Calculated properties

Q: What does r2SCAN molecular dynamics give for the recoil ejection of NH2 from the surface of NH2/NH-terminated amorphous Si3N4 after structural rearrangement (COM kick to NH2 along the outward normal, E_recoil = 6.206 eV, 1 N-Si bond to slab, group's N at depth 0.75 Å from topmost atom, A_cell = 1.16 nm², T = 0 K, one run) (remark: a learned potential made the glass)?
A: The maximum restoring force on NH2 is 4.53 eV/Å, the increase in NH2 height at maximum force F_max is 0.440 Å, the NH2 desorption angle, measured from the normal as it comes clear is 32 degrees, the lateral kinetic energy of NH2 as it clears the surface is 0.17 eV, the internal kinetic energy of NH2 at the moment of escape is 0.07 eV and the instantaneous kinetic energy of the substrate atoms as the NH2 breaks clear is 0.26 eV.